r2SCAN+rVV10 run on 6-atom Nb cluster on the β-Si3N4(10-10) surface terminated by 4.5 NH2 and 4.5 NH per nm², unreacted with the surface (remark: this method missed its lab check; may include a change of the surface itself; rests on an intact structure that is metastable against reacting with the surface; the flat form isn't level) finished: energy of the heaped or upright form less the flat-lying form = -2.01 eV